Computed values

Calculations on the band of the rock of CH3 bonded to C (the lower in wavenumber of 2 such; 2 modes per cell) at the reacting site after the step O-H* + Hf(MeCp)2Me(OMe) → O-Hf(MeCp)2Me* + MeOH on low-cristobalite SiO2(101) (single-silanol coverage: 4.9 nm⁻²) (1.6 nm² supercell) with rev-vdW-DF2 (remark: not checked against measurements; the product may have lower forms) yield an infrared intensity (per cell, field normal to the surface) of 2.1 km/mol.